| Formula | Space group | Case | Method | Remark | Result | experimental value |
|---|---|---|---|---|---|---|
| AgCuIn4 | I422 | +3% uniaxial strain along [001], other dimensions held | vdW-DF-C09 | - | mean density of states in a window of roughly ±0.2 eV centred on E$_{F}$ 0.405 states/eV per atom; uniaxial tensile stress (negative in compression) 2.084 GPa | - |
| MoNi$_{2}$Al | Fm$\bar{3}$m, cubic | - | GGA-PBE | - | mean density of states in a window of roughly ±0.2 eV centred on E$_{F}$ 0.867 states/eV per atom; Fermi velocity averaged over the Fermi surface 3.075 10⁵ m/s; arithmetic mean of the Voigt and Reuss shear moduli 40.43 GPa; polycrystalline Young's modulus (Hill) 113.5 GPa; C$_{11}$ 208.0 GPa; C$_{12}$ 191.9 GPa | - |
| Zr$_{4}$Al$_{2}$SbP | Pm, monoclinic | +1.5% equibiaxial strain in (001) | GGA-PBEsol | - | mean density of states in a window of roughly ±0.2 eV centred on E$_{F}$ 0.327 states/eV per atom; E(ε) − E(0) 4.861 meV atom⁻¹; average in-plane stress (tensile positive) 2.784 GPa | - |
| RhP$_{4}$ | Immm, orthorhombic | - | LDA | - | mean density of states in a window of roughly ±0.2 eV centred on E$_{F}$ 0.326 states/eV per atom | - |
| AgTlTe2 | I-4m2 | - | r²SCAN | - | mean density of states in a window of roughly ±0.2 eV centred on E$_{F}$ 0.360 states/eV per atom; Fermi velocity averaged over the Fermi surface 8.524 10⁵ m/s | - |
| Pd$_{3}$RuGe$_{2}$Si$_{2}$ | Pm, monoclinic | - | GGA-PBE | - | mean density of states in a window of roughly ±0.2 eV centred on E$_{F}$ 0.323 states/eV per atom | - |
| ZrSeTe | P63mc | - | LDA | doubtful | mean density of states in a window of roughly ±0.2 eV centred on E$_{F}$ 0.279 states/eV per atom | - |
| Ga4As3Bi | Pmm2 | at 6 GPa | PW91 | - | mean density of states in a window of roughly ±0.2 eV centred on E$_{F}$ 0.007 states/eV per atom | - |
| MnP-type CrP | - | - | GGA-PBE | - | mean density of states in a window of roughly ±0.2 eV centred on E$_{F}$ 0.809 states/eV per atom | - |
| calcite-type FeBO3 | R-3c | +1.6% uniaxial strain along [0001] | GGA-PBEsol | not the ground state | mean density of states in a window of roughly ±0.2 eV centred on E$_{F}$ 0.733 states/eV per atom; spin polarisation near the Fermi level -41.19 %; largest local spin magnetic moment μ$_{spin}$ 3.884 Bohr magnetons; E(ε) − E(0) 0.953 meV atom⁻¹; uniaxial tensile stress (negative in compression) 2.624 GPa | unstrained FeBO3 (R-3c): ordered moment = 4.7 μB (for Fe, 77 K) |
| TaWS$_{4}$ | - | free-standing 2D crystal | PW91 | - | mean density of states in a window of roughly ±0.2 eV centred on E$_{F}$ 0.403 states/eV per atom | - |
| HfZr$_{2}$TiSi$_{4}$ | Pm, monoclinic | +3% biaxial strain in (001), no Poisson relaxation | GGA-PBE | - | mean density of states in a window of roughly ±0.2 eV centred on E$_{F}$ 0.296 states/eV per atom; E(ε) − E(0) 30.14 meV atom⁻¹; average in-plane stress (tensile positive) 8.979 GPa | - |
| Fe$_{5}$Co$_{2}$Pt$_{2}$Ni | P4/mmm, tetragonal | +2% [110] uniaxial strain, lateral dimensions fixed | r²SCAN | - | mean density of states in a window of roughly ±0.2 eV centred on E$_{F}$ 0.614 states/eV per atom; spin polarisation near the Fermi level -56.78 %; largest local spin magnetic moment μ$_{spin}$ 3.120 Bohr magnetons | - |
| Sr$_{2}$TiVO$_{6}$ | P4/mmm, tetragonal | -0.8% equibiaxial strain in (100) | GGA-PBE | - | mean density of states in a window of roughly ±0.2 eV centred on E$_{F}$ 0.246 states/eV per atom; spin polarisation near the Fermi level 69.86 %; largest local spin magnetic moment μ$_{spin}$ 0.809 Bohr magnetons; E(ε) − E(0) 1.907 meV atom⁻¹; average in-plane stress (tensile positive) -2.969 GPa | - |
| MnPtPdNi | Pmmm | +5.4% shear strain between [001] and [100] | TPSS | - | mean density of states in a window of roughly ±0.2 eV centred on E$_{F}$ 0.813 states/eV per atom; Fermi velocity averaged over the Fermi surface 3.582 10⁵ m/s; spin polarisation near the Fermi level -1.26 %; largest local spin magnetic moment μ$_{spin}$ 3.605 Bohr magnetons | - |
| W3Al | Pm-3n | - | GGA-PBEsol | - | mean density of states in a window of roughly ±0.2 eV centred on E$_{F}$ 0.413 states/eV per atom; arithmetic mean of the Voigt and Reuss shear moduli 152.1 GPa; polycrystalline Young's modulus (Hill) 383.7 GPa; C$_{11}$ 537.6 GPa; C$_{12}$ 134.0 GPa; C$_{44}$ 125.7 GPa | - |